surface decomposition of CH3CCH2* to CH2CCH2* + H* on the Si termination of NiSi2(111)
functional: harmonic transition-state theory on r²SCAN+rVV10//rev-vdW-DF2
remark: the same calculation in rev-vdW-DF2 missed its lab check on barriers
decadic logarithm of the forward rate coefficient in s⁻¹ at 200 °C: 2.5
decadic logarithm of the forward rate coefficient in s⁻¹ at 300 °C: 4.0
decadic logarithm of the forward rate coefficient in s⁻¹ at 400 °C: 5.2
log10 kb (s⁻¹ per site, unit coverages) at 300 °C: 3.4

amorphous phase of In-Ga-Zn-O with 2:2:1 cation stoichiometry, In atom (bonded to 5 O; 3.69 Å from the defect) at interstitial H (charge +1; as a hydroxyl; nearest metals Ga at 2.4 Å, Ga at 2.4 Å, In at 2.9 Å, In at 3.1 Å and Ga at 3.1 Å)
functional: r²SCAN
remark: not checked against measurements; a learned potential made the glass; without the cell's charged background, about 0.2 eV higher per unit of positive charge; with the core hole its sign may differ
initial-state chemical shift of the In 1s binding energy from its mean in the defect-free film: 0.08 eV
initial-state indium 1s core-electron binding energy minus that of the same atom without the defect: 0.05 eV